When substitutional Si on the B site in LiCa$_{4}$B$_{3}$N$_{6}$ (Im$\bar{3}$m) (1/6 substitution) is calculated with AM05, the net spin moment of the cell is 0.999 μB and the largest spin moment on one atom is 0.341 μB. We ran r2SCAN meta-GGA on substitutional C on the N site in Y$_{3}$NO$_{3}$ (R$\bar{3}$m) (1/4 substitution) and found that its net spin moment of the cell is 0.999 μB and its largest spin moment on one atom is 0.353 μB. We ran WC on Co substituting for Ta in Ba2BiTaO6 (R-3) (1 in 4) (remark: doubtful: the moment doesn't fit the electron count, so bands are partly filled on this k-mesh) and found that its net spin moment of the cell is 1.801 μB and its largest spin moment on one atom is 1.742 μB. When a neutral O-site vacancy (site 5 of 6) in CuZn$_{2}$WO$_{6}$ (P1) (cell size N$_{atoms}$ = 30) is calculated with HSE06 hybrid DFT, the net spin moment of the cell is 1 μB and the largest spin moment on one atom is 0.751 μB. When a neutral V-on-Hf antisite in Ba3Hf2VO9 (P-3m1) (30-atom cell) is calculated with r2SCAN meta-GGA, the net spin moment of the cell is 3 μB. We ran DFT-LDA on a neutral Mg vacancy in K2MgSnTe4 (I-42m) (32-atom cell) (remark: doubtful) and found that its net spin moment of the cell is 0.000 μB. When a neutral Al-site vacancy (site 3 of 4) in In$_{2}$Al$_{4}$P$_{5}$As (P3m1) (cell size N$_{atoms}$ = 48) is calculated with DFT-LDA (remark: doubtful: the moment doesn't fit the electron count, so bands are partly filled on this k-mesh), the net spin moment of the cell is 1.199 μB and the largest spin moment on one atom is 0.263 μB. When F substituting for O (site 2 of 2) in In2CrAlO6 (R3) (16.7% F) is calculated with AM05 (remark: doubtful: the moment doesn't fit the electron count, so bands are partly filled on this k-mesh), the net spin moment of the cell is 3.786 μB and the largest spin moment on one atom is 3.387 μB.